Simulation summary

According to r2SCAN+rVV10, titanium cadmium boride (Ti$_3$Cd$_2$B$_4$) (P-3m1) has a bulk modulus B$_0$ of 151 GPa.

According to r2SCAN, intermetallic Ta$_8$Zn$_3$(0 0 1) surface (C2/m) has a surface energy σ of 1.33 J/m².

According to r2SCAN+rVV10, Zn$_7$GeF$_{16}$(1 0 -1) surface (Pm) has a surface energy σ of 0.65 J/m².

According to PBEsol, LiGeB$_6$(0 1 0) surface (Cmce) has a WF of 4.61 eV.

According to r2SCAN+rVV10, thallium copper sulfide (TlCuS) (Pnma) (remark: without spin-orbit coupling) has a calculated E$_{gap}$ of 0.17 eV.

According to r2SCAN, Li$_8$Ti$_{12}$B$_{32}$F (R-3m) has a total magnetic moment per atom of 0.00 μ_B/atom.

At the r2SCAN+rVV10 level, V6WSe10S4 (R3) shows a formation energy per atom of -0.86 eV/atom.

According to r2SCAN+rVV10, thorium(IV) selenide (ThSe$_2$) (P-3m1) has a formation energy per atom of -1.90 eV/atom.

According to r2SCAN+rVV10, RuOs2Te6 (Pbca) has a density of 10.44 g/cm^3, a formation energy ΔE$_{cp}$ relative to the most competing phases of 3 meV atom⁻¹ and a cohesive energy (E$_{coh}$) of 4.56 eV/atom.

According to r2SCAN+U, bismuth nickel oxide (Bi$_2$NiO$_6$) (P-31m) has a formation energy per atom of -0.93 eV/atom.

According to r2SCAN, a neutral N vacancy defect in titanium tungsten nitride (Ti$_2$W$_3$N$_5$) (Amm2) (N-rich regime) has a ΔE$_f$ of 1.56 eV.

According to HSE06, Hf$_{29}$TiO$_{32}$N$_{18}$ (Cm) has a calculated E$_{gap}$ of 1.54 eV.

At the PBEsol level, beta-tungsten monoboride shows a formation energy per atom of -0.41 eV/atom. In experiments on WB (α, tetragonal Bg α-MoB-type, I41/amd), the formation enthalpy is -63 kJ/mol, or -0.326 eV/atom (298 K).

According to DD-r2SCANH with spin-orbit coupling, Sr$_4$CuSbTe$_3$ (P6$_3$/mmc) has a calculated E$_{gap}$ of 1.27 eV.

At the HSE06 level, GeSiSe$_4$ (P-42m) shows a calculated lowest direct bandgap of 0.82 eV.

At the HSE06 with spin-orbit coupling where it matters, averaged at 300 K, over all directions level, AgMgBeAlTe4 (Pc) (carriers: holes) shows a HSE06 mean hole effective mass m$_h$* of 0.59 mₑ.

According to B3LYP, niobium sulfide (Nb$_3$S$_4$) (P6$_3$/m) has a calculated E$_{gap}$ of 0.00 eV. As measured, Nb3S4 (P63/m) has a band gap of 0 eV (a metal, no gap).

According to r2SCAN, Sc$_2$IF$_5$ (P4/mmm) has a stabilisation energy of the self-trapped hole relative to the delocalised hole of 0.55 eV, a hole polaron level depth (ε$_{pol}$ − E$_{VBM}$) of 1.55 eV and an energy barrier for small-polaron hopping of holes of 0.01 eV.

According to r2SCAN, Cu$_6$Hg$_3$Sb$_4$S$_{12}$(01-12) surface (R3) (remark: may be polar) has a surface energy σ of 0.37 J/m².

According to r2SCAN, Li$_{15}$Ni$_2$Co$_{15}$C$_{64}$O$_{64}$ (R3m) has a formation energy per atom of -0.82 eV/atom.

According to r2SCAN, AgGa11O12F12 (C2) has a formation energy per atom of -2.26 eV/atom.

At the the study of adsorption in HSE06+D4 (starting from r2SCAN's structures) level, the (0001) surface plane of zinc metagermanate (ZnGeO$_3$) (P3$_1$12) (remark: at this coverage) shows a HSE06+D4 adsorption energy of hydrogen of 1.27 eV.

At the r2SCAN level, the (1 1 1) surface plane of manganese gallium boride (Mn$_2$GaB$_2$) (Cmmm) shows a surface energy σ of 1.71 J/m².

At the HSE06 level, Li$_{10}$BaLa$_4$Al$_4$SiO$_{20}$ (Cm) shows a calculated E$_{gap}$ of 6.48 eV.